{"compound": "HfRuCoNi", "space_group": "No. 216", "system": "on the lattice of TiRuCoNi", "method": "LDA (VWN)", "net moment [μB per atom]": 0.61}
{"compound": "PbMnCl6", "space_group": "No. 51", "system": "on the lattice of PbTiCl6", "method": "DFT-LDA", "net moment [μB per atom]": 0.48}
{"compound": "K2HgNiF6", "space_group": "No. 225", "method": "r²SCAN", "net moment [μB per atom]": 0.00}
{"compound": "Co4Al3Si", "space_group": "R3", "system": "-0.8% biaxial strain in the (0001) plane", "method": "GGA-PBEsol", "net moment [μB per atom]": 0.00}
{"compound": "MoVS4", "space_group": "No. 187", "system": "-3.6% biaxial strain in the (0001) plane", "method": "HSE", "net moment [μB per atom]": 0.17}
{"compound": "SrV2P4O14", "space_group": "No. 2", "system": "+1.5% uniaxial strain along [010], other dimensions held", "method": "GGA-PBEsol", "net moment [μB per atom]": 0.19}
{"compound": "CrNi3", "space_group": "No. 166", "system": "-2.4% biaxial strain in the (0001) plane", "method": "GGA-PBE", "net moment [μB per atom]": 0.31}
{"compound": "FeCoPdRh", "space_group": "Pmmm", "system": "on the lattice of FeCoPdNi", "method": "DFT-LDA", "net moment [μB per atom]": 1.11}
{"compound": "BaFe2SnO6", "space_group": "No. 123", "system": "at 1.5 GPa", "method": "r²SCAN", "net moment [μB per atom]": 0.73}
{"compound": "B20 manganese silicide", "system": "+1% uniaxial strain along [110]", "method": "GGA-PBEsol", "net moment [μB per atom]": 0.49, "experimental value": "unstrained MnSi (B20, P213): saturation moment per atom 0.2 μB (spontaneous moment per Mn; helimagnetic in zero field)"}
{"compound": "NiWO4 (nickel tungsten oxide)", "space_group": "No. 65", "system": "spins ferromagnetic", "method": "DFT-LDA", "net moment [μB per atom]": 0.22}
{"compound": "CuZnO2", "space_group": "P-4m2", "method": "GGA-PBE", "net moment [μB per atom]": 0.22}
{"compound": "EuH2 (europium dihydride)", "space_group": "No. 62", "system": "-0.75% biaxial strain in the (001) plane", "method": "GGA-PBEsol", "net moment [μB per atom]": 2.33}
{"compound": "Cr5P4I4", "space_group": "No. 156", "method": "GGA-PBEsol", "net moment [μB per atom]": 0.97}
{"compound": "CdMnTe2", "space_group": "Cm", "system": "-1.5% uniaxial strain along [100]", "method": "GGA-PBE", "net moment [μB per atom]": 0.00}
{"compound": "BaSrMn2O6", "space_group": "P-6m2", "system": "+2.4% uniaxial strain along [1-100], other dimensions held", "method": "r²SCAN", "remark": "not the ground state", "net moment [μB per atom]": 0.60}